First-principles data

amorphous InGaZnO4, O atom (bonded to 1 In, 2 Ga and 1 Zn; 3.41 Å from the defect) at an O vacancy (charge +2; the missing O was bonded to 1 In, 1 Ga and 2 Zn; nearest metals Zn at 1.9 Å, Ga at 2.1 Å, Zn at 2.5 Å, In at 3.0 Å and Ga at 3.1 Å) / LAK on r2SCAN geometries (remark: such values missed their lab check; a learned potential made the glass) / oxygen-17 quadrupolar coupling C_Q: 1.90 MHz